DFT results

Compound, Symmetry, Functional, Result
Sc3AsSe2, C2/m, r2SCAN, Sc 3d contribution to N(EF) in states per eV per Sc atom 0.87; As 4s contribution to N(EF) in states per eV per As atom 0.004; As 4p contribution to N(EF) in states per eV per As atom 0.051; Se 4p contribution to N(EF) in states per eV per Se atom 0.065
rhombohedral Mg₃Cu₇Zn₂, "R3̄m, #166", r2SCAN, V/N 14.2 A^3/atom
CaMg3Bi3, R-3, r2SCAN+rVV10, enthalpy of formation -0.47 eV per atom
monoclinic LaNI, "C2/m, #12", HSE06, calculated energy gap 1.26 eV